* FeSe2 (space group P-3m1), (0001) surface: r²SCAN+rVV10 work function 5.4 eV
* Fe13Mg3O32V8 (space group C2/m): r²SCAN largest atomic moment 3.55 μB, magnetisation 0.00 T, lead of parallel spins over the best other order -223 meV per magnetic atom
* Cu6O8Th (space group Fm-3m): r²SCAN+U bulk modulus 135 GPa
* Ba3Bi4Cs2 (space group P2_1/c): r²SCAN+rVV10 bulk modulus 23 GPa